Simulation summary

* Mn4Pd4Ge in I4/mmm: hybrid DFT (HSE06) (remark: not the ground state) theoretical electronic band gap 0.0 eV
* Ca2 Cu1 Ga1 Rh1 in Imm2: DFT (r2SCAN) theoretical electronic band gap 0.0 eV
* Pd1 Pt3 Y4 in P4/mmm: r2SCAN+SOC volume 21 A^3/atom
* In1 La7 in Fm$\bar{3}$m: hybrid DFT (HSE06) volume 35 A^3/atom
* Cu1 Ni1 in P$\bar{6}$m2, using the PdCu cell parameters: DFT (LDA) electronic DOS in a window of about ±0.2 eV centered on the Fermi energy 1.347 states/eV per atom, Fermi velocity averaged over the Fermi surface 2.280 10⁵ m/s, near-E$_F$ spin polarization -36.26 %, maximum atom-resolved spin moment 0.207 Bohr magnetons
* Sr2RuGa in R3m, at 1.5 GPa: HSEsol (remark: without LO-TO splitting) top zone-centre optical mode 263 1/cm
* B1 Sb1 in P4$_2$/mnm: MACE-MPA-0+D3(BJ) (machine-learned potential) (remark: without LO-TO splitting) top zone-centre optical mode 504 1/cm
* O2 Sn1 Sr1 in Pmmn: DFT (PBEsol) (remark: doubtful) electron effective mass 0.70 mₑ